Simulation summary

Crystal, Symmetry, Case, Functional, Remark, Result
CoNi3Si8, Cmmm, "Si_i (q = 0) defect, supercell of 24 atoms", DFT-LDA, -, density of states within about 0.4 eV of the Fermi level 0.293 states/eV per atom
PdPt2Sb2, R-3m, -, rev-vdW-DF2, -, density of states within about 0.4 eV of the Fermi level 0.389 states/eV per atom
W4Ag, I4/m, -, HISS, -, density of states within about 0.4 eV of the Fermi level 0.507 states/eV per atom
TaWSe3Te, P3m1, "Bi_Ta defect (next to 3 Se and 3 Te), substitution level 1/8", r²SCAN+rVV10, "doubtful: the cells may differ in a second way, such as a distortion that only some of them made, so their differences needn't come from the stated change", density of states within about 0.4 eV of the Fermi level 0.316 states/eV per atom
MgLa2Si2, P4/mbm, -, optB86b-vdW, -, density of states within about 0.4 eV of the Fermi level 0.433 states/eV per atom
Nb2GaN, P63/mmc, "Zn_Ga defect, x_Zn = 25%", HSE, -, density of states within about 0.4 eV of the Fermi level 0.382 states/eV per atom
D0c Pt3Al, -, "Pd_Al defect, x_Pd = 12.5%", DFT-LDA, -, density of states within about 0.4 eV of the Fermi level 0.767 states/eV per atom
V3N2, R-3c, "Va_V (q = 0) defect, supercell of 40 atoms", GGA-PBEsol, -, density of states within about 0.4 eV of the Fermi level 0.610 states/eV per atom
BaCa2LaNi, P4/mmm, -, vdW-DF2, -, density of states within about 0.4 eV of the Fermi level 1.040 states/eV per atom
YCu3O4, Pm-3n, "v_O (q = 0) defect, supercell of 32 atoms", r²SCAN, "doubtful: the average over energy may be far from the value at the Fermi level itself, and can even change the other way", density of states within about 0.4 eV of the Fermi level 0.373 states/eV per atom
LaAu5, P6/mmm, -, r²SCAN+D4, -, density of states within about 0.4 eV of the Fermi level 0.513 states/eV per atom
ordered Zr2.5Ti0.5O4, Cmmm, -, r²SCAN, -, density of states within about 0.4 eV of the Fermi level 0.279 states/eV per atom; energy of mixing from Ti3O4 and Zr3O4 in the I4/mmm structure 8.886 meV/atom
TaPt3S4Se4, P3m1, "Te_S defect (site 4 of 4), substitution level 1/12", optB88-vdW, -, density of states within about 0.4 eV of the Fermi level 0.231 states/eV per atom
YIrPtSi2, P4/nmm, -, r²SCAN+SOC, -, density of states within about 0.4 eV of the Fermi level 0.298 states/eV per atom
Zr3TaN4, R-3m, "v_N (q = 0) defect (next to 6 Zr), supercell of 32 atoms", HSE, -, density of states within about 0.4 eV of the Fermi level 0.303 states/eV per atom
CdSn7O8, Pmm2, -, DFT-LDA, -, density of states within about 0.4 eV of the Fermi level 0.113 states/eV per atom